DFT results

crystal & space group & case & functional & remark & result \\
\hline
D03 Fe$_{3}$Ge & - & Al replacing Ge, site fraction 1/8 & r2SCAN+rVV10 & - & density of states within about 0.4 eV of the Fermi level 0.781 states/eV per atom; spin polarisation near the Fermi level -50.97 %; net spin moment of the cell 56.44 μB; largest spin moment on one atom 2.696 μB \\
V$_{2}$HfP & Cmcm & - & PBEsol & - & density of states within about 0.4 eV of the Fermi level 0.579 states/eV per atom \\
AlZnNb$_{4}$C$_{2}$ & P-6m2 & - & TM & - & density of states within about 0.4 eV of the Fermi level 0.441 states/eV per atom \\
InZnRhZr & F-43m & - & PBEsol & - & density of states within about 0.4 eV of the Fermi level 0.426 states/eV per atom \\
Ti5Te4 & I4/m & Zr substituting for Ti (7-fold site), 1 in 15 & r2SCAN & - & density of states within about 0.4 eV of the Fermi level 0.843 states/eV per atom \\
AlGaPt$_{2}$Zr$_{2}$ & P-6m2 & Si replacing Ga, site fraction 1/6 & r2SCAN & - & density of states within about 0.4 eV of the Fermi level 0.610 states/eV per atom \\
Ag$_{6}$SrAs$_{2}$ & P4/mmm & neutral Sr-site vacancy, periodic cell with 36 atoms & MN15-L & - & density of states within about 0.4 eV of the Fermi level 0.333 states/eV per atom \\
Sn$_{3}$CuRh$_{4}$La$_{2}$ & P-4m2 & neutral La-site vacancy, periodic cell with 30 atoms & r2SCAN & - & density of states within about 0.4 eV of the Fermi level 0.531 states/eV per atom \\
InTi$_{3}$N$_{2}$ & P6$_{3}$/mmc & - & v2-sregTM & - & density of states within about 0.4 eV of the Fermi level 0.523 states/eV per atom \\
Pd6AuCu2Sn3 & Pmmm & Ga substituting for Cu, 25% Ga & r2SCAN & - & density of states within about 0.4 eV of the Fermi level 0.402 states/eV per atom \\
AlZn$_{3}$Zr$_{4}$ & P4/mmm & neutral Zn-site vacancy (site 1 of 2), periodic cell with 32 atoms & r2SCAN+SOC & - & density of states within about 0.4 eV of the Fermi level 0.725 states/eV per atom \\
V$_{5}$Ba$_{5}$O$_{14}$ & P-3m1 & N replacing O (2-fold site), site fraction 1/14 & PBEsol & - & density of states within about 0.4 eV of the Fermi level 0.344 states/eV per atom; spin polarisation near the Fermi level 58.87 %; net spin moment of the cell 4 μB; largest spin moment on one atom 1.248 μB \\
BaV2P2 & I4/mmm & Cr substituting for V, 1 in 10 & r2SCAN & - & density of states within about 0.4 eV of the Fermi level 0.638 states/eV per atom \\
L21 AlCo$_{2}$Mn & - & Rh replacing Co, site fraction 1/16 & N12 & - & density of states within about 0.4 eV of the Fermi level 0.667 states/eV per atom; spin polarisation near the Fermi level 69.31 %; net spin moment of the cell 32.1 μB; largest spin moment on one atom 2.584 μB \\
TaZrO$_{4}$ & P2$_{1}$/c & - & LDA & - & density of states within about 0.4 eV of the Fermi level 0.465 states/eV per atom \\
CoNi & R-3m & Cu substituting for Co, 25% Cu & r2SCAN+rVV10 & - & density of states within about 0.4 eV of the Fermi level 0.969 states/eV per atom; spin polarisation near the Fermi level -70.79 %; net spin moment of the cell 8.283 μB; largest spin moment on one atom 1.952 μB \\
NbW3S4Te4 & Pm & - & HSE06 & - & density of states within about 0.4 eV of the Fermi level 0.296 states/eV per atom \\
AlHf$_{3}$CN & P-3m1 & - & WC & doubtful: the average over energy may be far from the value at the Fermi level itself, and can even change the other way & density of states within about 0.4 eV of the Fermi level 0.349 states/eV per atom \\
GaBa$_{5}$ & P4/mmm & Eu replacing Ba (site 2 of 3), site fraction 1/20 & r2SCAN & doubtful: the cells may be in different spin or electronic states, so their differences needn't come from the stated change & density of states within about 0.4 eV of the Fermi level 1.052 states/eV per atom; spin polarisation near the Fermi level 23.40 %; net spin moment of the cell 8.694 μB \\
Mg2TiPd9 & P4/mmm & W substituting for Ti, 1 in 4 & optB86b-vdW & - & density of states within about 0.4 eV of the Fermi level 0.802 states/eV per atom \\
CeSF & P4/nmm & - & r2SCAN & - & density of states within about 0.4 eV of the Fermi level 0.967 states/eV per atom; spin polarisation near the Fermi level 98.87 %; largest spin moment on one atom 0.948 μB \\
HfScSb & P4/nmm & Mg replacing Sc, site fraction 1/8 & BLYP & - & density of states within about 0.4 eV of the Fermi level 0.759 states/eV per atom \\
NbCr & Pm-3m & neutral Nb vacancy, 32-atom cell & r2SCAN & - & density of states within about 0.4 eV of the Fermi level 1.101 states/eV per atom \\
Y$_{8}$CP$_{3}$S$_{4}$ & R-3m & Bi replacing Y (next to 1 C, 2 P and 3 S), site fraction 1/16 & BEEF-vdW & - & density of states within about 0.4 eV of the Fermi level 0.288 states/eV per atom \\
HfSc2Ru2Ga & I4/mmm & - & r2SCAN+SOC & - & density of states within about 0.4 eV of the Fermi level 0.351 states/eV per atom; energy of mixing from Sc3Ru2Ga and Hf3Ru2Ga in the P4/mmm structure -28.95 meV/atom \\
SnPtBaGe$_{2}$ & I4mm & - & HSE06 & - & density of states within about 0.4 eV of the Fermi level 0.313 states/eV per atom \\
Mo2N & Pmmn & neutral N vacancy, 24-atom cell & r2SCAN-L & - & density of states within about 0.4 eV of the Fermi level 0.541 states/eV per atom \\
Mg2FeCo3 & R-3m & - & r2SCAN & - & density of states within about 0.4 eV of the Fermi level 0.647 states/eV per atom; spin polarisation near the Fermi level -51.26 %; largest spin moment on one atom 2.693 μB \\
AlTi$_{4}$CN$_{2}$ & P6$_{3}$/mmc & P replacing N, 8.33% P-doped & mTASK & - & density of states within about 0.4 eV of the Fermi level 0.343 states/eV per atom \\
GaInCo$_{6}$Sc$_{4}$ & P-3m1 & - & LDA & doubtful & density of states within about 0.4 eV of the Fermi level 1.251 states/eV per atom; spin polarisation near the Fermi level -6.26 %; largest spin moment on one atom 0.100 μB \\
SnZnY & P6$_{3}$/mmc & Ca replacing Y (next to 6 Zn), site fraction 1/12 & HSE06 & - & density of states within about 0.4 eV of the Fermi level 0.122 states/eV per atom \\
Co2Al2Si & P-3m1 & Cd substituting for Al, 1 in 12 & LDA & - & density of states within about 0.4 eV of the Fermi level 0.605 states/eV per atom \\